| Compound | Symmetry | Method | Result |
|---|---|---|---|
| C30H30ClNO6S | P1 | r²SCAN+rVV10 | C 2p PDOS per atom integrated over occupied states 2.8; barycentre of the filled part of the C 2p band referenced to the valence band edge E<sub>v</sub> -5.41 eV; H 1s PDOS per atom integrated over occupied states 0.7; barycentre of the filled part of the H 1s band referenced to the valence band edge E<sub>v</sub> -5.85 eV; O 2p PDOS per atom integrated over occupied states 4.4; barycentre of the filled part of the O 2p band referenced to the valence band edge E<sub>v</sub> -4.61 eV |
| C10H10N2O8 | P-1 | r²SCAN+rVV10 | C 2p PDOS per atom integrated over occupied states 2.3; barycentre of the filled part of the C 2p band referenced to the valence band edge E<sub>v</sub> -5.30 eV; H 1s PDOS per atom integrated over occupied states 0.4; barycentre of the filled part of the H 1s band referenced to the valence band edge E<sub>v</sub> -7.03 eV; O 2p PDOS per atom integrated over occupied states 4.7; barycentre of the filled part of the O 2p band referenced to the valence band edge E<sub>v</sub> -3.93 eV |
| Sn<sub>3</sub>NbHf<sub>4</sub> | I4/mcm, No. 140 | r2SCAN | Sn 5p PDOS per atom integrated over occupied states 3.0; barycentre of the filled part of the Sn 5p band referenced to the Fermi energy -3.19 eV |
| C<sub>16</sub>H<sub>13</sub>ClO<sub>2</sub> | P1, No. 1 | r²SCAN+rVV10 | Cl 3p PDOS per atom integrated over occupied states 5.1; barycentre of the filled part of the Cl 3p band referenced to the valence band edge E<sub>v</sub> -3.00 eV |